Formula & Case & Theory & Remark & Result \\
\hline
Al vacancy near the interface of SiO2 on the polar faces of Al0.25Ga0.75N & IF 1, metal-face (0001) Al0.25Ga0.75N against SiO2, depth 5.9 Å in Al0.25Ga0.75N, NN: 4 N & TASK & one site in one model; not converged with the cell's size; an unsure charge correction; the same calculation in HSE06 missed its lab check & trap energy ET − EV for the -1/-2 transition, with respect to the Al0.25Ga0.75N valence band 1.12 eV; trap energy ET − EV for the -2/-3 transition, with respect to the Al0.25Ga0.75N valence band 1.63 eV \\
N dangling bond (backed by two Si) with added F near the interface of Si3N4 on the polar faces of Al0.25Ga0.75N & 4.6 Å inside the a-Si3N4 layer, measured from interface 2 with the N-face (000-1) of Al0.25Ga0.75N & TASK & one site in one model; a metastable level in HSE06; the glass itself may hold the carrier; a lower structure may be missing; a nearby site is lower; a lower state of another sort isn't counted; the defect moves or rebonds away from this site; the carrier is trapped on other atoms nearby; the same calculation in HSE06 missed its lab check & trap energy ET − EV for the +1/0 transition, with respect to the Al0.25Ga0.75N valence band 0.84 eV \\